We ran r2SCAN ΔSCF on r2SCAN+rVV10 geometries on a C atom (bonded to 3 H and N; one of 4 alike) of intact adsorbed Hf(NEtMe)4 on pristine ruthenium (0001) substrate (at a coverage of 0.63/nm²) (remark: its lab check passed, but had no case like this) and found that its C 1s core-electron binding energy (CEBE) from E_F on a scale anchored to one measured line is 285.39 eV.

When interstitial O in amorphous In-Ga-Zn oxide (In:Ga:Zn = 1:4:1) (at a site where it rests at charge 0 as a peroxide ion, with O bonded to Ga at 2.06 Å, In at 2.26 Å, Zn at 2.29 Å, and O bonded to Ga at 1.97 Å, In at 2.17 Å) is calculated with DD-PBE0 (remark: a learned potential made the glass; not checked against measurements, and a related check on crystals missed; a single hole may be bound too weakly; one site in one model), the effective correlation energy U_eff is -1.46 eV.

We ran LAK on r2SCAN geometries on an In atom (bonded to 6 O at 2.09 to 2.35 Å) in amorphous phase of InGaZnO4 (270 K/ps quench) (defect-free quenched configuration #6) (remark: such values missed their lab check, which had only other elements; a learned potential made the glass) and found that its nuclear quadrupole interaction constant C_Q(¹¹⁵In) is 211 MHz.

When the reaction Ge-S + HF → Ge-F + H-S of one molecule with one Ge-S bond in GeS2 in the amorphous state (representative scissile bond of 2.26 Å, attacked Ge center 4-fold coordinated by S, departing S 2-fold by Ge with a bond angle of 82°) is calculated with PBE0-D3(BJ) on r2SCAN+rVV10 geometries (remark: the same calculation in r2SCAN+rVV10 missed its lab check on reaction energies; a learned potential made the glass), the net reaction energy E_rxn (reference: molecule in vacuum and empty glass matrix, negative values favorable) is 0.00 eV.

When an unsupported 6-cation-layer HfO2 (110) slab cleaved from the tetragonal P42/nmc phase (atomic oxygen chemisorbed as peroxide, 1 per side in each 26 Å² surface cell, axes of the 3.6 × 3.6 × 5.2 Å cell) is calculated with r2SCAN+rVV10 (remark: not checked against measurements; it may have no barrier to the lower form; the bare film was held to its symmetry; only metastable), the E_ads per O bound as peroxide (vs. bare film + O2, negative if favorable) is -0.248 eV and the ionisation energy change ΔIE from the bare film (bulk band-edge reference, two-face average) is -0.30 eV.

We ran rev-vdW-DF2 on Ir(CF3C(O)CC(CF3)O)(CO)2(ads) → Ir(CO)2(ads) + CF3C(O)CC(CF3)O(ads) on Ir(211) and found that its iridium-carbon distance in the activated complex (bond being broken) is 2.56 Å, its rigid-slab imaginary frequency at the first-order saddle point, given as a positive number is 64 1/cm, its Bader charge on the adsorbate in the transition state (net) is -0.61 e and its ΔZPE‡ (forward) is 0.01 eV.

When an ordered monolayer of the aminosilane C8H21NSi (O-H* + R-SiMe2(NMe2) → O-SiMe2R* + HNMe2, R = butyl) on β-phase Si3N4(0001) (areal densities: OH 6.0 nm⁻², NH 6.0 nm⁻²) (2 molecules/nm², 1 per cell) is calculated with rev-vdW-DF2 (remark: not checked against measurements), the energy of reaction per attached molecule starting from the unfunctionalised substrate and the gas (negative if downhill) is -1.10 eV and the energy change per unit area on reaction of the gas with the uncoated surface (negative if energy is released) is -2.2 eV/nm².

We ran rev-vdW-DF2 on RhH(CO)2 on the Al/Rh-terminated (110) surface of RhAl and found that its closest Rh(ads)–Al(surf) contact is 2.39 Å, its nearest-neighbour distance from adsorbate Rh to surface Rh is 2.77 Å, its closest C(ads)–Rh(surf) contact is 2.15 Å, its closest H(ads)–Rh(surf) contact is 1.76 Å, its longest rhodium-carbon bond length in the adsorbate is 1.98 Å and its longest carbon-oxygen bond length in the adsorbate is 1.17 Å.

We ran PBE0-D3(BJ)//ωB97X-D3(BJ) on the gas-phase dissociative ionization e⁻ + SnI3 → SnI2⁺ (rearranged) + I + 2 e⁻ (remark: not checked against measurements) and found that its thermodynamic threshold (T = 0 K) is 9.78 eV.

When a C atom (bonded to 3 H and O; one of 4 alike) of intact adsorbed Hf(OMe)4 on bare W(110) (coverage 0.88 per nm²) is calculated with PBEsol ΔSCF on r2SCAN+rVV10 geometries (remark: not checked against measurements), the core-level C 1s binding-energy shift (relative to C bonded to 3 H and O in gaseous Hf(OMe)4, after adding the adsorbate-free surface's work function) is -1.02 eV.

When an O atom (neighbours Ga at 1.81 Å (which has 4 O), Ga at 1.96 Å (5 O), Ga at 2.07 Å (4 O); 2.69 Å from the defect) at interstitial H (charge -1; as H on metal; nearest metals Ga at 1.5 Å, Ga at 2.9 Å, Ga at 2.9 Å, Ga at 3.0 Å and Ga at 3.3 Å) in Ga2O3 in the amorphous state is calculated with HSE06 ΔSCF on r2SCAN geometries (remark: not checked against measurements; a learned potential made the glass; usually not the lowest form at this charge; without the cell's charged background, about 0.2 eV higher per unit of positive charge), the O 1s chemical shift in binding energy, referenced to the average of all O sites in the defect-free film is -0.82 eV.

We ran harmonic transition-state theory on rev-vdW-DF2 on the reaction Ir(CH2CHCH2)(CO)3* + H* → Ir(CO)3* + CH3CHCH2* on the Al/Ir-terminated IrAl(110) surface (remark: this method missed its lab check on barriers; only an estimate, as no saddle converged) and found that its base-10 logarithm of the per-site forward rate constant in s⁻¹ at 200 °C and unit coverages is 5.9, its base-10 logarithm of the per-site forward rate constant in s⁻¹ at 300 °C and unit coverages is 7.2, its base-10 logarithm of the per-site forward rate constant in s⁻¹ at 400 °C and unit coverages is 8.2 and its log10(k_rev/s⁻¹) at 300 °C, per site at unit coverages is 5.6.

When the gas-phase dissociative ionization e⁻ + InCl2(dmae) → InCl(dmae)⁺ + Cl + 2 e⁻ (dmae: 2-dimethylaminoethoxo) is calculated with B2GP-PLYP-D3(BJ)//ωB97X-D3(BJ) (remark: not checked against measurements), the thermodynamic threshold (T = 0 K) is 10.50 eV.

When an ordered monolayer of the amine C8H19N (R-NH2 → RNH2*, R = octyl) on bare Cu2O(111) (4.84 molecules per nm², 3 per cell) is calculated with BEEF-vdW on rev-vdW-DF2 geometries (remark: not checked against measurements; a non-stoichiometric surface may be more stable; not every molecule is bonded to the surface; includes a rearrangement of the surface), the energy of reaction per attached molecule starting from the unfunctionalised substrate and the gas (negative if downhill) is -1.48 eV.

We ran B2GP-PLYP-D3(BJ)//ωB97X-D3(BJ) on gaseous SnMe(NH2)2 (name: diamido(methyl)tin) (remark: not checked against measurements) and found that its vertical ionization energy is 7.09 eV, its IE_ad is 6.27 eV, its vertical first electron affinity is 1.12 eV, its adiabatic electron affinity EA_ad is 1.81 eV and its first VDE of the corresponding monoanion is 2.51 eV.

When the reaction Rh(acac)(cod)* + O* → Rh(cod)* + CH3C(O)2CHC(CH3)O* on Rh(111) (acac: acetylacetonate, cod: 1,5-cyclooctadiene) is calculated with optB88-vdW//rev-vdW-DF2 (remark: this method puts whole depositions too far uphill), the Δ_rE for separately adsorbed species is 0.91 eV.